First-principles data

second transition state in the aqueous cleavage of the Si-Si bond of SiH2(OH)-Si(OH)3 (a cluster model of silicon) by OH⁻, 3 further explicit waters, etchant at 1 mol/L, associative path; at this point: Si-Si breaks by ωB97M-V/SMD//B3LYP-D4 → Si-Si WBO (bond to leaving group) 0.37, IAO partial charge of the central Si 1.24 e, IAO atomic charge on the departing Si atom 0.99 e
amorphous SiO2 with 4.1 OH per 100 Å² of surface, CF3C2H4SH adsorbed, supercell area of 1.45 nm² by r2SCAN+rVV10 (remark: one patch of a glass that a learned potential made; the slab has a lower form) → Δμ per cell on adsorption (positive for positive end outward) 0.00 e Å, ZPE correction to E_ads 0.03 eV, ΔS_ads^harm at 250 °C, 1 bar -177 J/(mol K)
the reaction Al(C2H5)3Cl* + ScCp2* → Sc(C2H5)Cp2* + Al(C2H5)2Cl* on Al/Sc-terminated Al3Sc(111) by rev-vdW-DF2 (remark: this method missed its lab check; close to its periodic image, so may depend on the cell's size; only an estimate, as no saddle converged) → ETS − EIS, with the reactants adsorbed separately as the initial state 0.64 eV
surface-hydroxylated m-HfO2(-111) (2.3 OH_t and 2.3 OH_br per nm²), N atom (in C6H17HfN2O; bonded to 2 C and Hf) of the adsorbed product of the step O-Hf(NEtMe)3* + H2O → O-Hf(NEtMe)2(OH)* + HNEtMe (earlier: Hf(NEtMe)4 binds at O-H and loses NEtMe as HNEtMe), surface concentration Γ = 0.76 nm⁻² by HSE06 ΔSCF on r2SCAN+rVV10 geometries (remark: not checked against measurements; the product may have lower forms) → change in N 1s binding energy from its value for N bonded to 2 C and one Hf in tetrakis(ethylmethylamido)hafnium(IV) vapour -0.14 eV
amorphous InZnO_x (In/Zn = 1/3), Zn atom (with a share of the trapped electrons; neighbours O at 1.97, 1.99 and 2.14 Å; nearest metal Zn at 2.54 Å; 1.82 Å from the defect) at an O vacancy (charge 0; the missing O was bonded to 1 In and 3 Zn; nearest metals Zn at 1.4 Å, Zn at 1.8 Å, In at 2.0 Å, Zn at 2.5 Å and Zn at 3.1 Å) by LAK on r2SCAN geometries (remark: such values missed their lab check; a learned potential made the glass; the structure isn't a minimum in HSE06) → ⁶⁷Zn C_Q 16.6 MHz, quadrupolar asymmetry 0.44
scandium–palladium neutral-atom pair in isolation, lowest-energy state found, zero impact parameter, as a function of c.m. collision energy by scalar-relativistic MP2 (remark: not checked against measurements; far from CCSD(T), as second order isn't enough) → minimum approach distance at an energy of 10 eV 1.437 Å
reaction Ru(Me-amd)2(CO)2* + O* → Ru(CH3NC(CH3)NCH2)(Me-amd)(CO)2* + OH* on Ru(0001), Me-amd: N,N'-dimethylacetamidinate by rev-vdW-DF2 (remark: this method missed its lab check) → ETS − EIS, with the reactants adsorbed separately as the initial state 1.63 eV
amorphous indium gallium zinc oxide with an atomic ratio of In:Ga:Zn = 1:1:2, O atom (bonded to 2 In and 2 Zn at 1.91 to 2.32 Å), pristine structure from quench run 4 by LAK on r2SCAN geometries (remark: such values missed their lab check; a learned potential made the glass) → ¹⁷O NMR quadrupolar coupling parameter C_Q -2.26 MHz